Compound & Symmetry & Theory & Field gradient Vzz (Te) [×10²¹ V/m²] & Field gradient's asymmetry (Te) \\
\hline
Co2TeSe3 & C2/m & r²SCAN+rVV10 & -10.0 & 0.87 \\